Simulation summary

Task: estimate the hybrid DFT (HSE06) result for fluorine in an interstitial position in cubic In2O3 (charge 0, spin 1/2, about C1 symmetry, nucleus: In with 6 O at 2.10 to 2.23 Å, 2.11 Å from the atom with the most spin) (remark: the isotropic part lacks core polarization).
Answer: isotropic hyperfine coupling constant a_iso for ¹¹⁵In -117 MHz and axial component of the ¹¹⁵In hyperfine tensor, (A∥ − a_iso)/2 -1.18 MHz

Task: estimate the PBEsol on HSE06 geometries result for the indium vacancy in monoclinic InGaZnO4 (space group P2/m, #10) (Ga and Zn ordered in rows, charge -2, spin 1/2, on the In site with 6 O at a mean 2.19 Å, about Cs symmetry, nucleus: In with 6 O at 2.13 to 2.23 Å, 5.07 Å from the atom with the most spin, mean of 2 alike) (remark: the isotropic part lacks core polarization).
Answer: isotropic hyperfine coupling constant a_iso for ¹¹⁵In -7.68 MHz and axial component of the ¹¹⁵In hyperfine tensor, (A∥ − a_iso)/2 0.25 MHz